| crystal | symmetry | system | method | remark | result | experiment |
|---|---|---|---|---|---|---|
| BiTeO4 | C2 | - | r²SCAN | - | cv at 298 K 0.295 J/g·K | - |
| Cd₂Ge₂AsP₃ | No. 5 | mobile electrons | r²SCAN+SOC | - | thermoelectric power (TEP) at 900 K with doping of 1e+18 per cubic centimetre -395 uV/K; thermoelectric power (TEP) at 900 K with doping of 1e+19 per cubic centimetre -236 uV/K; thermoelectric power (TEP) at 900 K with doping of 1e+20 per cubic centimetre -182 uV/K | - |
| wurtzite-stannite copper cadmium germanium sulfide | No. 31 | mobile electrons | HSE06+SOC | - | thermoelectric power (TEP) at 600 K with doping of 1e+18 per cubic centimetre -371 uV/K; thermoelectric power (TEP) at 600 K with doping of 1e+19 per cubic centimetre -186 uV/K; thermoelectric power (TEP) at 600 K with doping of 1e+20 per cubic centimetre -61 uV/K | - |
| GaAl₃O₆ | No. 2 | valence-band holes | HSE06+SOC | - | thermoelectric power (TEP) at 900 K with doping of 1e+18 per cubic centimetre 797 uV/K; thermoelectric power (TEP) at 900 K with doping of 1e+19 per cubic centimetre 599 uV/K; thermoelectric power (TEP) at 900 K with doping of 1e+20 per cubic centimetre 400 uV/K; thermoelectric power (TEP) at 900 K with doping of 1e+21 per cubic centimetre 205 uV/K | - |
| CaB4O6F2 | P-1 | electrons | HSE06+SOC | - | peak thermoelectric power factor per relaxation time at room temperature 3.5 ×10¹⁰ W/(m K² s); peak thermoelectric power factor per relaxation time at 600 K 9.6 ×10¹⁰ W/(m K² s); peak thermoelectric power factor per relaxation time at 900 K 18 ×10¹⁰ W/(m K² s) | - |
| ReP₃ | No. 62 | - | r²SCAN+SOC | The undoped crystal's own electrons and holes change the coefficient by 10 μV/K or more up to 10¹⁸ per cm³ at 300 K, up to 10²⁰ at 600 K and up to 10²⁰ at 900 K, and the second set's often at heavier doping and lower temperature too. Those values, of which some even have their sign reversed, hang on the gap, and on giving electrons and holes the same relaxation time. r2SCAN usually makes a gap too narrow. HSE06 gives these bands a gap of 0.39 eV | intrinsic electrical conductivity in the c direction divided by the relaxation time at room temperature 0.10 ×10¹⁸ per Ω m s; intrinsic electrical conductivity in the c direction divided by the relaxation time at 600 K 1.2 ×10¹⁸ per Ω m s; intrinsic electrical conductivity in the c direction divided by the relaxation time at 900 K 3.6 ×10¹⁸ per Ω m s | - |
| chalcopyrite AISe | - | - | r²SCAN | - | mean optical dielectric constant 8.50; average total dielectric constant (electronic + ionic) 11.4; mean polar phonon frequency 23 meV; mean phonon energy 15 meV | electronic permittivity = 7.2 (298 K), static permittivity = 10.73 (chalcopyrite, along c) |
| BiSbS₃ | No. 62 | - | r²SCAN+rVV10 | - | RMS atomic displacement (S, a axis, 298 K) 0.138 Å; root-mean-square displacement of sulfur atoms along b at 298 K 0.120 Å; square root of the c-axis mean-square displacement (MSD) of S at 298 K 0.133 Å | - |